DFT results

| Crystal | System | Method | Remark | Nearest-neighbour W–Mo spacing (minimum) [Å] | Bader partial charge on the W solute [e] | Extra boundary-normal displacement of the grains compared with the clean boundary (positive = expansion) [Å] |
|---|---|---|---|---|---|---|
| W at the Σ9 (221)[1-10] symmetric tilt grain boundary in bcc Mo | substituting for Mo, 3.36 solute atoms per nm² | r²SCAN | the solute's site lies off the boundary plane | 2.72 | -0.15 | 0.00 |